[transition-state theory on rev-vdW-DF2//r2SCAN+rVV10 (no better than guessing on published processes)] bare Cu(111) versus methylated amorphous SiO₂ (SiOCH model) with 2.8 Si-CH₃ per nm² and 1.4 OH per nm², initial uptake of Si2Cl6 after the inhibitor butanethiol (100 Pa; a layer with a one-molecule gap in each cell wherever it stays), gas-phase precursor at a pressure of 10 Pa (remark: this method missed its lab check on sticking probabilities; first steps on ideal surfaces, not a film's selectivity; one patch of a glass that a learned potential made; the limits are for a further step that takes 1 s or no time; the slab may have a lower form; this approach missed its lab check on selectivity): lower bound on the orders of magnitude by which uptake is faster on Cu(111) than on SiOCH at 250 °C = -12.1, log10(uptake rate on Cu(111) / uptake rate on SiOCH) at 250 °C, upper limit = -5.9